Relaxed structures from a DFT study of Ge substituting for Al at the Σ3 (112)[1-10] symmetric tilt grain boundary in CsCl-type RhAl

They can include metastable forms and reference structures, such as a clean host or a free molecule. Learned potentials proposed many of the starting structures, and made any amorphous part.

A periodic cell (Al95GeRh96), relaxed in r2SCAN with the first 24 atoms held:
192
Lattice="8.4246 5.159 0 -8.4246 5.159 0 0 0 29.5467" pbc="T T T"
Rh -2.107 2.631 0
Rh 2.106 2.631 0
Al -6.319 5.204 0
Al -2.106 5.204 0
Al 2.106 5.204 0
Al 6.318 5.204 0
Rh -2.106 7.79 0
Rh 2.106 7.79 0
Al 0 1.769 1.339
Al -4.212 6.928 1.339
Al 0 6.928 1.339
Al 4.212 6.928 1.339
Rh -4.213 4.329 1.374
Rh 0 4.329 1.374
Rh 4.213 4.329 1.374
Rh 0 9.488 1.374
Al 0 1.769 28.207
Rh -4.213 4.329 28.173
Rh 0 4.329 28.173
Rh 4.213 4.329 28.173
Al -4.212 6.928 28.207
Al 0 6.928 28.207
Al 4.212 6.928 28.207
Rh 0 9.488 28.173
Al -2.106 3.459 2.48
Al 2.106 3.459 2.48
Rh -6.318 6.052 2.509
Rh -2.106 6.052 2.509
Rh 2.107 6.052 2.51
Rh 6.319 6.052 2.51
Al -2.106 8.618 2.48
Al 2.106 8.617 2.48
Al 0.001 0.015 3.726
Al -4.211 5.174 3.726
Al 0.001 5.174 3.726
Al 4.213 5.173 3.726
Rh -4.212 2.587 3.775
Rh 0.001 2.588 3.774
Rh 4.213 2.588 3.774
Rh 0.001 7.747 3.774
Al -2.105 1.722 4.943
Al 2.108 1.722 4.943
Al -2.105 6.881 4.943
Al 2.108 6.881 4.943
Rh -6.317 4.306 4.953
Rh -2.105 4.306 4.953
Rh 2.107 4.306 4.953
Rh 6.32 4.306 4.954
Rh 0.002 0.856 6.175
Al -4.21 3.442 6.172
Al 0.002 3.442 6.173
Al 4.214 3.441 6.171
Rh -4.21 6.014 6.175
Rh 0.002 6.014 6.175
Rh 4.215 6.013 6.176
Al 0.002 8.601 6.173
Rh -2.103 2.574 7.385
Rh 2.11 2.574 7.385
Al -6.315 5.153 7.382
Al -2.103 5.153 7.382
Al 2.108 5.154 7.384
Al 6.322 5.154 7.384
Rh -2.104 7.733 7.385
Rh 2.109 7.733 7.385
Al 0.004 1.707 8.595
Rh -4.209 4.292 8.595
Rh 0.003 4.293 8.596
Rh 4.216 4.291 8.594
Al -4.208 6.866 8.598
Al 0.003 6.866 8.595
Al 4.216 6.867 8.595
Rh 0.004 9.452 8.596
Al -2.102 3.427 9.826
Al 2.109 3.427 9.824
Rh -6.314 6 9.815
Rh -2.102 6 9.815
Rh 2.108 6.002 9.818
Rh 6.325 6.002 9.818
Al -2.1 8.586 9.824
Al 2.111 8.586 9.826
Rh 0.005 2.562 10.996
Al -4.207 5.134 11.039
Al 0.01 5.13 11.046
Al 4.217 5.151 11.018
Rh -4.207 7.729 11.004
Rh 0.006 7.721 10.996
Rh 4.218 7.721 10.999
Al 0 10.289 11.046
Al -2.104 1.688 12.295
Al 2.09 1.671 12.274
Rh 2.127 4.244 12.268
Rh 6.31 4.244 12.268
Rh -6.309 4.253 12.263
Rh -2.104 4.253 12.264
Al -2.077 6.83 12.274
Al 2.117 6.848 12.295
Rh 0.003 0.82 13.396
Al -4.206 3.366 13.44
Al 0.005 3.381 13.431
Rh 4.22 5.941 13.392
Rh -4.205 5.994 13.382
Rh 0.012 5.978 13.396
Al 0.008 8.54 13.431
Ge 4.219 3.359 13.459
Rh -2.092 2.535 14.774
Rh 2.131 2.534 14.765
Al -6.308 5.113 14.774
Al -2.099 5.113 14.774
Al 2.091 5.135 14.799
Al 6.351 5.135 14.799
Rh -2.111 7.692 14.765
Rh 2.11 7.694 14.773
Al -4.206 3.398 16.118
Al 0.006 3.397 16.115
Al 4.219 3.411 16.128
Al 0.007 8.556 16.114
Rh 0.017 0.842 16.153
Rh -4.205 5.999 16.153
Rh -0.002 6 16.153
Rh 4.219 6 16.158
Al -2.098 1.707 17.26
Al 2.116 1.706 17.259
Rh -6.311 4.27 17.286
Rh -2.102 4.27 17.286
Rh 2.111 4.27 17.284
Rh 6.326 4.27 17.284
Al -2.103 6.865 17.259
Al 2.11 6.866 17.26
Al 0.004 5.15 18.503
Al -4.207 5.15 18.504
Al 4.217 5.153 18.506
Al 0.007 10.309 18.503
Rh -4.206 2.579 18.555
Rh 0.007 2.577 18.552
Rh -4.206 7.737 18.554
Rh 0.004 7.736 18.552
Al -2.101 3.44 19.722
Al 2.111 3.44 19.723
Rh -6.313 6.014 19.731
Rh -2.102 6.014 19.731
Rh 2.11 6.014 19.731
Rh 6.324 6.014 19.731
Al -2.101 8.599 19.723
Al 2.111 8.599 19.722
Al 0.004 1.718 20.951
Rh -4.208 4.305 20.954
Rh 0.003 4.305 20.953
Rh 4.216 4.305 20.952
Al -4.208 6.877 20.952
Al 0.004 6.878 20.951
Al 4.216 6.878 20.951
Rh 0.004 9.464 20.953
Rh -2.103 2.584 22.163
Rh 2.109 2.584 22.163
Al -6.315 5.164 22.163
Al -2.103 5.164 22.163
Al 2.109 5.164 22.163
Al 6.322 5.164 22.163
Rh -2.103 7.743 22.163
Rh 2.109 7.743 22.163
Rh 0.003 0.864 23.373
Al -4.21 3.45 23.374
Al 0.002 3.45 23.374
Al 4.215 3.451 23.374
Rh -4.21 6.023 23.373
Rh 0.003 6.023 23.373
Rh 4.215 6.023 23.373
Al 0.003 8.609 23.374
Al -2.104 1.729 24.603
Al 2.108 1.729 24.604
Rh -6.317 4.313 24.594
Rh -2.104 4.313 24.594
Rh 2.108 4.313 24.594
Rh 6.32 4.313 24.594
Al -2.104 6.888 24.604
Al 2.108 6.888 24.603
Al 0.001 0.019 25.821
Rh -4.211 2.593 25.772
Rh 0.001 2.593 25.772
Rh 4.213 2.593 25.773
Al -4.211 5.178 25.821
Al 0.001 5.178 25.821
Al 4.214 5.178 25.821
Rh 0.001 7.752 25.772
Rh -6.318 6.055 27.037
Rh -2.105 6.055 27.037
Rh 2.107 6.055 27.037
Rh 6.319 6.055 27.037
Al -2.106 3.461 27.067
Al 2.107 3.461 27.067
Al -2.106 8.62 27.066
Al 2.107 8.62 27.067

A periodic cell (Al95GeRh96), relaxed in r2SCAN with the first 24 atoms held:
192
Lattice="8.4246 5.159 0 -8.4246 5.159 0 0 0 29.5467" pbc="T T T"
Rh -2.107 2.631 0
Rh 2.106 2.631 0
Al -6.319 5.204 0
Al -2.106 5.204 0
Al 2.106 5.204 0
Al 6.318 5.204 0
Rh -2.106 7.79 0
Rh 2.106 7.79 0
Al 0 1.769 1.339
Al -4.212 6.928 1.339
Al 0 6.928 1.339
Al 4.212 6.928 1.339
Rh -4.213 4.329 1.374
Rh 0 4.329 1.374
Rh 4.213 4.329 1.374
Rh 0 9.488 1.374
Al 0 1.769 28.207
Rh -4.213 4.329 28.173
Rh 0 4.329 28.173
Rh 4.213 4.329 28.173
Al -4.212 6.928 28.207
Al 0 6.928 28.207
Al 4.212 6.928 28.207
Rh 0 9.488 28.173
Al -2.106 3.46 2.48
Al 2.107 3.46 2.48
Rh -6.318 6.053 2.509
Rh -2.106 6.053 2.509
Rh 2.107 6.053 2.509
Rh 6.319 6.053 2.509
Al -2.106 8.619 2.48
Al 2.107 8.619 2.48
Al 0.001 0.017 3.726
Al -4.211 5.176 3.726
Al 0.001 5.175 3.726
Al 4.213 5.176 3.726
Rh -4.212 2.59 3.774
Rh 0.001 2.59 3.774
Rh 4.213 2.59 3.774
Rh 0.001 7.749 3.774
Al -2.105 1.725 4.943
Al 2.108 1.725 4.943
Al -2.105 6.884 4.944
Al 2.107 6.884 4.943
Rh -6.317 4.309 4.953
Rh -2.105 4.309 4.953
Rh 2.108 4.309 4.953
Rh 6.32 4.309 4.953
Rh 0.002 0.859 6.174
Al -4.21 3.445 6.173
Al 0.002 3.446 6.173
Al 4.215 3.445 6.172
Rh -4.21 6.018 6.175
Rh 0.002 6.018 6.175
Rh 4.214 6.018 6.174
Al 0.002 8.604 6.172
Rh -2.103 2.578 7.384
Rh 2.11 2.579 7.384
Al -6.316 5.158 7.384
Al -2.103 5.158 7.385
Al 2.109 5.158 7.384
Al 6.321 5.157 7.382
Rh -2.103 7.737 7.385
Rh 2.109 7.738 7.384
Al 0.005 1.712 8.595
Rh -4.209 4.298 8.595
Rh 0.004 4.298 8.595
Rh 4.217 4.298 8.594
Al -4.208 6.87 8.595
Al 0.004 6.87 8.595
Al 4.215 6.871 8.595
Rh 0.003 9.457 8.594
Al -2.101 3.435 9.824
Al 2.113 3.433 9.824
Rh -6.314 6.008 9.816
Rh -2.102 6.007 9.818
Rh 2.11 6.008 9.816
Rh 6.323 6.006 9.813
Al -2.101 8.592 9.83
Al 2.109 8.592 9.824
Rh 0.008 2.57 10.994
Al -4.207 5.143 11.043
Al 0.004 5.143 11.043
Al 4.218 5.14 11.04
Rh -4.206 7.727 10.994
Rh 0.005 7.727 10.994
Rh 4.215 7.729 10.994
Al 0.005 10.299 11.04
Al -2.1 1.716 12.257
Al 2.108 1.695 12.292
Rh -6.312 4.265 12.26
Rh -2.1 4.264 12.264
Rh 2.112 4.264 12.26
Rh 6.324 4.266 12.277
Al -2.1 6.859 12.294
Al 2.117 6.854 12.292
Rh -0.009 0.825 13.388
Al -4.208 3.388 13.432
Al 0.008 3.388 13.432
Al 4.199 3.372 13.422
Rh -4.205 5.985 13.396
Rh 0.007 5.985 13.396
Rh 4.236 5.983 13.388
Al 0.026 8.53 13.422
Rh -2.097 2.52 14.774
Rh 2.118 2.538 14.773
Al -6.313 5.122 14.773
Al -2.098 5.123 14.773
Al 2.119 5.122 14.773
Ge 6.328 5.134 14.773
Rh -2.097 7.729 14.773
Rh 2.113 7.697 14.774
Al -4.207 3.39 16.115
Al 0.008 3.39 16.115
Al 4.199 3.374 16.124
Al 0.026 8.532 16.124
Rh -0.009 0.826 16.16
Rh -4.205 5.987 16.151
Rh 0.006 5.987 16.151
Rh 4.235 5.985 16.16
Al -2.1 1.717 17.29
Al 2.108 1.696 17.255
Rh -6.313 4.266 17.287
Rh -2.1 4.265 17.282
Rh 2.111 4.266 17.287
Rh 6.324 4.268 17.27
Al -2.1 6.86 17.253
Al 2.117 6.855 17.255
Al -4.207 5.144 18.503
Al 0.004 5.144 18.503
Al 4.217 5.141 18.507
Al 0.005 10.3 18.507
Rh 0.008 2.571 18.553
Rh -4.206 7.728 18.553
Rh 0.005 7.728 18.553
Rh 4.215 7.73 18.553
Al -2.102 3.436 19.723
Al 2.113 3.435 19.723
Rh -6.314 6.009 19.731
Rh -2.102 6.009 19.729
Rh 2.11 6.009 19.731
Rh 6.323 6.008 19.733
Al -2.101 8.593 19.717
Al 2.109 8.594 19.723
Al 0.005 1.713 20.952
Rh -4.209 4.299 20.951
Rh 0.004 4.299 20.951
Rh 4.217 4.299 20.952
Al -4.208 6.872 20.952
Al 0.003 6.872 20.952
Al 4.215 6.872 20.952
Rh 0.003 9.458 20.952
Rh -2.103 2.58 22.163
Rh 2.11 2.58 22.163
Al -6.315 5.159 22.163
Al -2.103 5.159 22.162
Al 2.109 5.159 22.163
Al 6.322 5.158 22.165
Rh -2.103 7.739 22.162
Rh 2.109 7.739 22.163
Rh 0.003 0.86 23.373
Al -4.21 3.446 23.374
Al 0.002 3.446 23.374
Al 4.215 3.446 23.374
Rh -4.21 6.019 23.372
Rh 0.002 6.018 23.372
Rh 4.215 6.019 23.373
Al 0.002 8.605 23.374
Al -2.105 1.726 24.604
Al 2.108 1.726 24.604
Rh -6.317 4.31 24.594
Rh -2.104 4.31 24.594
Rh 2.108 4.31 24.594
Rh 6.32 4.31 24.594
Al -2.105 6.885 24.603
Al 2.108 6.885 24.604
Al 0.001 0.017 25.821
Rh -4.212 2.591 25.772
Rh 0.001 2.591 25.772
Rh 4.213 2.59 25.772
Al -4.211 5.176 25.821
Al 0.001 5.176 25.821
Al 4.213 5.176 25.821
Rh 0.001 7.749 25.772
Rh -6.318 6.054 27.037
Rh -2.105 6.054 27.037
Rh 2.107 6.054 27.037
Rh 6.319 6.054 27.037
Al -2.106 3.46 27.067
Al 2.107 3.46 27.067
Al -2.106 8.619 27.067
Al 2.107 8.619 27.067

A periodic cell (Al95GeRh96), relaxed in r2SCAN with the first 24 atoms held:
192
Lattice="8.4246 5.159 0 -8.4246 5.159 0 0 0 29.5467" pbc="T T T"
Rh -2.107 2.631 0
Rh 2.106 2.631 0
Al -6.319 5.204 0
Al -2.106 5.204 0
Al 2.106 5.204 0
Al 6.318 5.204 0
Rh -2.106 7.79 0
Rh 2.106 7.79 0
Al 0 1.769 1.339
Al -4.212 6.928 1.339
Al 0 6.928 1.339
Al 4.212 6.928 1.339
Rh -4.213 4.329 1.374
Rh 0 4.329 1.374
Rh 4.213 4.329 1.374
Rh 0 9.488 1.374
Al 0 1.769 28.207
Rh -4.213 4.329 28.173
Rh 0 4.329 28.173
Rh 4.213 4.329 28.173
Al -4.212 6.928 28.207
Al 0 6.928 28.207
Al 4.212 6.928 28.207
Rh 0 9.488 28.173
Al -2.106 3.461 2.48
Al 2.107 3.461 2.48
Rh -6.318 6.055 2.51
Rh -2.106 6.055 2.509
Rh 2.107 6.055 2.51
Rh 6.319 6.055 2.51
Al -2.106 8.62 2.48
Al 2.107 8.62 2.48
Al 0.001 0.019 3.726
Al -4.211 5.178 3.726
Al 0.001 5.178 3.726
Al 4.214 5.178 3.726
Rh -4.212 2.592 3.775
Rh 0.001 2.592 3.775
Rh 4.213 2.593 3.775
Rh 0.001 7.752 3.775
Al -2.105 1.729 4.943
Al 2.108 1.729 4.944
Al -2.105 6.887 4.942
Al 2.107 6.888 4.944
Rh -6.317 4.313 4.954
Rh -2.105 4.313 4.954
Rh 2.108 4.313 4.954
Rh 6.32 4.313 4.954
Rh 0.002 0.864 6.176
Al -4.209 3.451 6.171
Al 0.002 3.45 6.171
Al 4.214 3.451 6.172
Rh -4.209 6.023 6.176
Rh 0.002 6.023 6.176
Rh 4.215 6.023 6.176
Al 0.003 8.61 6.172
Rh -2.103 2.586 7.386
Rh 2.109 2.586 7.386
Al -6.314 5.165 7.384
Al -2.103 5.166 7.388
Al 2.108 5.165 7.384
Al 6.322 5.167 7.383
Rh -2.103 7.742 7.385
Rh 2.11 7.745 7.386
Al 0.003 1.72 8.596
Rh -4.207 4.306 8.595
Rh 0.003 4.306 8.595
Rh 4.214 4.306 8.597
Al -4.209 6.879 8.595
Al 0.005 6.879 8.595
Al 4.217 6.879 8.596
Rh 0.006 9.465 8.597
Al -2.101 3.44 9.825
Al 2.115 3.437 9.828
Rh -6.314 6.017 9.818
Rh -2.101 6.022 9.835
Rh 2.111 6.017 9.819
Rh 6.323 6.016 9.821
Al -2.101 8.618 9.799
Al 2.107 8.596 9.827
Rh -4.206 2.576 10.997
Rh 0.006 2.576 10.997
Al -4.229 5.131 11.028
Al 0.027 5.131 11.028
Al 4.217 5.151 11.046
Rh -4.194 7.735 10.999
Rh -0.007 7.735 10.999
Al 0.006 10.31 11.046
Al -2.099 1.707 12.293
Al 2.112 1.707 12.295
Rh 6.324 4.245 12.262
Rh -6.31 4.272 12.265
Rh -2.1 4.28 12.258
Rh 2.11 4.272 12.265
Ge -2.099 6.872 12.314
Al 2.114 6.866 12.295
Rh 0.005 0.84 13.394
Al -4.203 3.403 13.439
Al 0.004 3.402 13.439
Rh -4.18 6.013 13.37
Rh -0.017 6.013 13.37
Rh 4.223 5.999 13.394
Al 4.191 3.425 13.456
Al 0.034 8.583 13.456
Rh -2.097 2.533 14.777
Rh 2.112 2.536 14.775
Al -6.302 5.122 14.776
Al -2.097 5.102 14.81
Al 2.107 5.122 14.776
Al 6.328 5.122 14.778
Rh -2.097 7.704 14.771
Rh 2.12 7.695 14.775
Rh 0.008 0.821 16.148
Al -4.208 3.379 16.12
Al 0.009 3.379 16.12
Al 4.218 3.379 16.124
Rh -4.206 5.979 16.145
Rh 0.008 5.98 16.145
Rh 4.219 5.98 16.148
Al 0.007 8.538 16.124
Al -2.1 1.69 17.256
Al 2.112 1.692 17.257
Rh -6.313 4.257 17.288
Rh -2.1 4.255 17.291
Rh 2.113 4.257 17.288
Rh 6.324 4.256 17.287
Al -2.1 6.851 17.256
Al 2.113 6.851 17.257
Al -4.208 5.136 18.502
Al 0.006 5.136 18.502
Al 4.217 5.135 18.503
Al 0.005 10.294 18.503
Rh 0.006 2.561 18.552
Rh -4.206 7.72 18.552
Rh 0.005 7.72 18.552
Rh 4.218 7.72 18.552
Al -2.101 3.426 19.723
Al 2.111 3.427 19.721
Rh -6.314 6.002 19.731
Rh -2.102 6.001 19.73
Rh 2.111 6.002 19.731
Rh 6.323 6.001 19.73
Al -2.101 8.585 19.721
Al 2.111 8.586 19.721
Al 0.004 1.706 20.951
Rh -4.209 4.293 20.952
Rh 0.004 4.293 20.952
Rh 4.216 4.293 20.952
Al -4.208 6.865 20.951
Al 0.004 6.865 20.951
Al 4.216 6.865 20.951
Rh 0.004 9.452 20.952
Rh -2.103 2.574 22.162
Rh 2.109 2.574 22.162
Al -6.315 5.154 22.162
Al -2.103 5.154 22.162
Al 2.109 5.154 22.162
Al 6.322 5.153 22.162
Rh -2.103 7.733 22.162
Rh 2.109 7.733 22.162
Rh 0.003 0.856 23.372
Al -4.21 3.442 23.373
Al 0.002 3.442 23.373
Al 4.215 3.442 23.373
Rh -4.21 6.014 23.372
Rh 0.002 6.014 23.372
Rh 4.215 6.014 23.372
Al 0.002 8.601 23.373
Al -2.104 1.722 24.603
Al 2.108 1.723 24.603
Rh -6.317 4.306 24.593
Rh -2.104 4.306 24.593
Rh 2.108 4.306 24.593
Rh 6.32 4.306 24.593
Al -2.104 6.881 24.603
Al 2.108 6.881 24.603
Al 0.001 0.015 25.821
Rh -4.211 2.588 25.772
Rh 0.001 2.588 25.772
Rh 4.213 2.588 25.772
Al -4.211 5.174 25.821
Al 0.001 5.174 25.821
Al 4.214 5.174 25.821
Rh 0.001 7.747 25.772
Rh -6.318 6.052 27.037
Rh -2.106 6.052 27.037
Rh 2.107 6.052 27.037
Rh 6.319 6.052 27.037
Al -2.106 3.459 27.067
Al 2.107 3.459 27.066
Al -2.106 8.618 27.066
Al 2.107 8.618 27.066

A slab (Al95GeRh96), relaxed in r2SCAN with the first 24 atoms held:
192
Lattice="8.4246 5.159 0 -8.4246 5.159 0 0 0 41.01" pbc="T T F"
Rh -4.213 4.344 18.525
Rh 0 4.344 18.525
Rh 4.213 4.344 18.525
Rh 0 9.503 18.525
Al 0 1.785 18.557
Al -4.212 6.944 18.557
Al 0 6.944 18.557
Al 4.212 6.944 18.557
Rh -2.107 2.648 19.896
Rh 2.106 2.648 19.896
Al -6.319 5.22 19.896
Al -2.106 5.22 19.896
Al 2.106 5.22 19.896
Al 6.318 5.22 19.896
Rh -2.106 7.807 19.896
Rh 2.106 7.807 19.896
Al 0 1.784 21.236
Al -4.212 6.943 21.236
Al 0 6.943 21.236
Al 4.212 6.943 21.236
Rh -4.213 4.344 21.27
Rh 0 4.344 21.27
Rh 4.213 4.344 21.27
Rh 0 9.503 21.27
Ge -4.218 3.425 6.447
Al 0.001 3.422 6.515
Al 4.206 3.421 6.511
Al -0.012 8.581 6.515
Rh -0.001 0.83 6.591
Rh -4.218 5.951 6.608
Rh -0.011 5.988 6.591
Rh 4.205 6.026 6.577
Al -2.101 1.663 7.531
Al 2.103 1.673 7.524
Al -2.116 6.832 7.524
Al 2.086 6.823 7.532
Rh -6.318 4.22 7.649
Rh -2.119 4.22 7.648
Rh 2.109 4.232 7.652
Rh 6.304 4.231 7.652
Rh -0.005 2.57 8.914
Al -4.22 5.149 8.885
Al -0.007 5.152 8.86
Al 4.205 5.155 8.852
Rh -4.22 7.715 8.906
Rh -0.01 7.728 8.914
Rh 4.205 7.728 8.898
Al -0.008 10.311 8.859
Al -2.113 3.438 10.037
Al 2.1 3.439 10.038
Al -2.115 8.598 10.038
Al 2.099 8.597 10.037
Rh -6.328 6.022 10.101
Rh -2.111 6.022 10.101
Rh 2.1 6.024 10.101
Rh 6.311 6.024 10.101
Al -0.007 1.722 11.296
Rh -4.219 4.298 11.307
Rh -0.006 4.301 11.304
Rh 4.206 4.297 11.297
Al -4.218 6.879 11.296
Al -0.005 6.881 11.296
Al 4.206 6.881 11.29
Rh -0.007 9.459 11.304
Rh -2.112 2.6 12.522
Rh 2.101 2.6 12.522
Al -6.324 5.171 12.502
Al -2.111 5.171 12.502
Al 2.101 5.171 12.501
Al 6.313 5.171 12.502
Rh -2.112 7.758 12.521
Rh 2.101 7.758 12.523
Rh -0.005 0.874 13.721
Al -4.217 3.46 13.724
Al -0.005 3.461 13.722
Al 4.208 3.461 13.72
Rh -4.217 6.033 13.722
Rh -0.005 6.033 13.721
Rh 4.208 6.032 13.718
Al -0.004 8.62 13.722
Al -2.11 1.742 14.948
Al 2.103 1.742 14.948
Rh -6.322 4.329 14.946
Rh -2.109 4.329 14.946
Rh 2.103 4.329 14.945
Rh 6.315 4.329 14.945
Al -2.11 6.901 14.948
Al 2.103 6.901 14.948
Rh -4.215 2.606 16.123
Rh -0.002 2.606 16.123
Rh 4.21 2.606 16.123
Rh -0.002 7.765 16.123
Al -0.003 0.033 16.169
Al -4.215 5.192 16.17
Al -0.002 5.192 16.169
Al 4.21 5.192 16.168
Al -2.107 3.476 17.414
Al 2.105 3.476 17.413
Rh -6.32 6.069 17.387
Rh -2.107 6.069 17.387
Rh 2.105 6.069 17.388
Rh 6.317 6.069 17.388
Al -2.107 8.635 17.413
Al 2.105 8.634 17.413
Al -2.107 3.475 22.377
Al 2.105 3.475 22.377
Rh -6.32 6.068 22.406
Rh -2.107 6.068 22.406
Rh 2.105 6.068 22.406
Rh 6.317 6.068 22.406
Al -2.107 8.634 22.377
Al 2.105 8.634 22.377
Al -0.002 0.033 23.625
Al -4.215 5.192 23.625
Al -0.002 5.191 23.625
Al 4.21 5.192 23.625
Rh -4.214 2.607 23.671
Rh -0.002 2.607 23.671
Rh 4.21 2.607 23.671
Rh -0.002 7.766 23.671
Al -2.109 1.741 24.841
Al 2.103 1.741 24.841
Al -2.109 6.9 24.841
Al 2.103 6.9 24.841
Rh -6.321 4.325 24.851
Rh -2.109 4.325 24.851
Rh 2.103 4.325 24.851
Rh 6.315 4.325 24.851
Rh -0.004 0.878 26.07
Al -4.216 3.463 26.075
Al -0.004 3.463 26.075
Al 4.208 3.463 26.075
Rh -4.217 6.037 26.07
Rh -0.004 6.037 26.071
Rh 4.208 6.037 26.07
Al -0.004 8.621 26.075
Rh -2.111 2.593 27.28
Rh 2.101 2.593 27.28
Al -6.324 5.173 27.281
Al -2.111 5.173 27.281
Al 2.101 5.173 27.281
Al 6.313 5.173 27.281
Rh -2.111 7.752 27.28
Rh 2.101 7.752 27.28
Al -0.006 1.728 28.509
Rh -4.219 4.316 28.489
Rh -0.006 4.316 28.489
Rh 4.206 4.316 28.489
Al -4.218 6.887 28.509
Al -0.006 6.887 28.509
Al 4.206 6.887 28.509
Rh -0.007 9.475 28.489
Al -2.113 3.438 29.714
Al 2.099 3.438 29.714
Rh -6.325 6.017 29.702
Rh -2.113 6.017 29.702
Rh 2.099 6.017 29.702
Rh 6.311 6.017 29.702
Al -2.113 8.597 29.714
Al 2.099 8.597 29.714
Rh -0.007 2.58 30.906
Rh 4.205 2.58 30.906
Rh -0.008 7.739 30.906
Rh 4.205 7.739 30.906
Al -4.22 5.157 30.971
Al -0.008 5.157 30.971
Al 4.205 5.157 30.971
Al 8.417 5.157 30.971
Rh -6.326 4.285 32.092
Rh -2.114 4.285 32.092
Rh 2.098 4.285 32.092
Rh 6.311 4.285 32.092
Al -2.114 1.711 32.15
Al 2.099 1.711 32.15
Al -2.114 6.87 32.15
Al 2.099 6.87 32.15
Rh -0.006 0.789 33.357
Rh -4.218 5.948 33.356
Rh -0.006 5.948 33.357
Rh 4.207 5.948 33.357
Al -4.219 3.392 33.481
Al -0.007 3.392 33.481
Al 4.206 3.392 33.481
Al -0.007 8.551 33.481
Rh -2.112 2.551 34.419
Rh 2.1 2.551 34.419
Rh -2.112 7.71 34.419
Rh 2.1 7.71 34.419
Al -6.324 5.14 34.494
Al -2.112 5.14 34.494
Al 2.1 5.14 34.494
Al 6.313 5.14 34.494
